Task: estimate the r²SCAN result for a chemically disordered alloy of Mo₀.₄₇₆V₀.₅₂₄Si₂ (P6₂22).
Answer: enthalpy of formation -0.46 eV per atom